Computed values

[HSE06] CaSiP2(102) surface (space group P41212), outermost layer 2 Ca (out of Ca3Si), subsurface Si (out of Ca3Si) and P, from the bulk band edges: electron affinity (EA) = 3.06 eV
[HSE06] GeB3(010) surface (space group Imma), outermost layer a half layer of Ge, subsurface Ge, from the bulk band edges: electron affinity (EA) = 3.36 eV
[HSE06] lanthanum yttrium oxide (La3YO6) (space group Ia-3), (110) surface plane, outermost layer LaO2, subsurface Y2O2, from the bulk band edges: electron affinity (EA) = 0.90 eV
[r2SCAN+U] Fe2(SeO4)3 (space group P21/c), (010) surface, ending in O (out of Se2O3) over 2 O, O, half a plane of Se, O, Se2O2 (out of Se2O3), O, 2 O, 2 Fe, O, 2 O, O, 2 Fe, 2 O, O, Se2O3, O, 2 O, O and 2 Se, from the bulk band edges: electron affinity (EA) = 7.35 eV
[HSE06] bismuth scandium selenide (Bi3ScSe6) (space group P21/m), (10-1) surface plane, outermost layer Bi (out of BiSe), subsurface Se (out of BiSe) and Se, from the bulk band edges: electron affinity (EA) = 3.57 eV
[HSE06] NaIO2F2 (space group Cmcm), (111) surface, ending in half a plane of NaF2 over O, from the bulk band edges: electron affinity (EA) = 2.29 eV
[HSE06] Mg2CdZn2Te5 (space group I-4m2), (001) surface, ending in half a plane of Zn over Te and Mg, from the bulk band edges: electron affinity (EA) = 3.45 eV
[HSE06] orthorhombic Sc2Mo3O12(010) surface, outermost layer 4 O, subsurface Mo and 2 Mo, from the bulk band edges: electron affinity (EA) = 5.50 eV
[r2SCAN+rVV10] barium yttrium silver selenide (BaYAgSe3) (space group Cmcm), (001) surface plane, outermost layer a half layer of BaAgSe, subsurface Se, from the bulk band edges: electron affinity (EA) = 3.04 eV
[HSE06] CaLaPS(10-17) surface (space group R3m), outermost layer a half layer of S, subsurface La, from the bulk band edges: electron affinity (EA) = 3.23 eV
[HSE06] barium strontium copper oxide (BaSrCu2O4) (space group Amm2), (100) surface plane, outermost layer SrCuO2, subsurface BaCuO2, from the bulk band edges: electron affinity (EA) = 1.62 eV
[HSE06] CaZnSi2O6 clinopyroxene(110) surface, outermost layer O (out of SiO2), subsurface SiO (out of SiO2) and O, from the bulk band edges: electron affinity (EA) = 2.92 eV
[r2SCAN+rVV10] Bi4GeS7(0001) surface (space group P-3m1), outermost layer S, subsurface Bi, S and Bi, from the bulk band edges: electron affinity (EA) = 5.24 eV
[r2SCAN] zinc-blende GeSi (space group F-43m), (111) surface, ending in Si over Ge, from the bulk band edges: electron affinity (EA) = 4.27 eV
[HSE06] SrAgP (space group P63/mmc), (0001) surface, ending in half a plane of Sr over AgP, from the bulk band edges (remark: The ionisation energy lies outside the usual range, so it may be wrong): electron affinity (EA) = 0.41 eV
[r2SCAN] Bi2Si3O9(0001) surface (space group P63/m), outermost layer Bi, subsurface 3 O, from the bulk band edges: electron affinity (EA) = 0.48 eV